{"formula": "Cu2ScNaP2", "sg": "P-3m1", "xc": "r²SCAN", "crystallographic density D_x [g/cm3]": 4.22, "formation energy ΔE_cp relative to the most competing phases [meV/atom]": -10, "energy of cohesion [eV atom⁻¹]": 4.06, "DOS at the Fermi level [per eV per atom]": 0.13}